First-principles data

Crystal	Case	Method	Remark	Electron affinity measured from the bulk EC to the mean of the two surface vacuum levels [eV]
unsupported 2-cation-layer HfO2 (001) slab cleaved from the monoclinic P21/c phase	with 2 H2O taken up on each face per 26 Å² cell	one-shot HSE06 on r2SCAN+rVV10 orbitals and geometries	not checked against measurements; sensitive to the arrangement of H; the k-mesh can miss a band edge	1.28